We ran ωB97X-D3(BJ) on gaseous MoCl3I2 and found that its magnitude of the dipole moment is 0.52 D. When gaseous WO(NH2)3Cl is calculated with ωB97X-D3(BJ), the magnitude of the dipole moment is 1.89 D. We ran ωB97X-D3(BJ) on gaseous Ta(SiHClCH3)(CH3)2Cl2 and found that its magnitude of the dipole moment is 1.39 D. We ran ωB97X-D3(BJ) on gaseous Ni(CH3S)Cp and found that its magnitude of the dipole moment is 2.46 D. We ran ωB97X-D3(BJ) on gaseous Ta(CH3O)4(OH) and found that its magnitude of the dipole moment is 0.58 D. We ran ωB97M-V without VV10//ωB97X-D3(BJ) on gaseous Ti(CF3)4 (name: tetrakis(trifluoromethyl)titanium) and found that its permanent electric dipole moment is 0.08 D. We ran ωB97X-D3(BJ) on gaseous Cu(P(CH3)3)(C2H5) and found that its magnitude of the dipole moment is 7.07 D. When gaseous AlMe2(iPr-amd) (name: (N,N'-diisopropylacetamidinato)dimethylaluminium) is calculated with ωB97M-V without VV10//ωB97X-D3(BJ), the permanent electric dipole moment is 3.96 D. We ran ωB97X-D3(BJ) on gaseous RhH(CH3O)(EtCp)(CO) and found that its magnitude of the dipole moment is 3.08 D. When gaseous WO(HCOO)(OH)Cl2 is calculated with ωB97X-D3(BJ), the magnitude of the dipole moment is 2.54 D. We ran ωB97X-D3(BJ) on gaseous In(NH2)Cl2 and found that its magnitude of the dipole moment is 2.93 D. When gaseous SnCl3F is calculated with ωB97X-D3(BJ), the magnitude of the dipole moment is 1.12 D.